DFT (LDA) predicts that GeSc2Te4 (space group Cccm) has an E − E(I-4m2 ordering) of 12.75 meV atom⁻¹.
RPBE+D3 gives Ga3As2Sb (space group C222) (remark: doubtful: it includes the strain energy of another functional's geometry) an E − E(I-4m2 ordering) of -1.001 meV atom⁻¹.
SevenNet-0 (machine-learned potential) predicts that Zn2MgO3 (space group C222) has an E − E(I-4m2 ordering) of 1.115 meV atom⁻¹.
RPBE predicts that InGa2N3 (space group C222) (remark: doubtful: it includes the strain energy of another functional's geometry) has an E − E(I-4m2 ordering) of 1.461 meV atom⁻¹.
GFN1-xTB (tight binding) predicts that In3PAs2 (space group C2221) has an E − E(I-4m2 ordering) of -2.951 meV atom⁻¹.
DFT (LDA) gives Al3PAs2 (space group C222) (remark: doubtful: it includes the strain energy of another functional's geometry) an E − E(I-4m2 ordering) of -0.549 meV atom⁻¹.